At the r2SCAN on r2SCAN+rVV10 geometries level, a surface O atom (bonded to 4 Hf; 2.7 Å below the adsorbate-free surface's top heavy atom) beside intact adsorbed MoF6 on clean m-HfO$_{2}$(001) (adsorbed at an areal density of 0.95/nm²) (remark: the surface is metastable, as it has a lower form; partly dissociated, with a bond stretched by over 18%; at best metastable, as a reacted form is lower; a bond of the surface opens) shows an atoms-in-molecules (AIM) charge on O in the ground state of -1.34 e and a Bader charge on O in the core-hole state, including the charge of the hole of -0.82 e.
At the optB88-vdW//rev-vdW-DF2 level, the reaction CN* → C* + N* on Al-terminated Ni$_{2}$Al$_{3}$(10$\bar{1}$1) (remark: the same calculation in rev-vdW-DF2 missed its lab check) shows a forward activation barrier from the adsorbed reactant of 1.75 eV.
At the harmonic transition-state theory on RPBE//rev-vdW-DF2 level, the reaction SiH4* → SiH3* + H* on Si-terminated TaSi2(10-12) precovered with 11.8 Si per nm² (1.53 nm² cell) (remark: the reactant is unbound in this method, so this means little) shows a log10(k$_{f}$/s⁻¹) at 200 °C of 7.4, a log10(k$_{f}$/s⁻¹) at 300 °C of 8.1 and a log10(k$_{f}$/s⁻¹) at 400 °C of 8.7.
At the harmonic transition-state theory on rev-vdW-DF2 level, the reaction Mo(cyclo[CCHCHCHCH])(Cp)* → Mo(Cp)* + cyclo[CCHCHCHCH]* on Si-terminated tetragonal MoSi2(112) (remark: this method missed its lab check on barriers; an adsorbate's ring lies on the surface, and has nearly left its metal) shows a log10(k$_{f}$/s⁻¹) at 200 °C of 8.0, a log10(k$_{f}$/s⁻¹) at 300 °C of 9.1 and a log10(k$_{f}$/s⁻¹) at 400 °C of 9.8.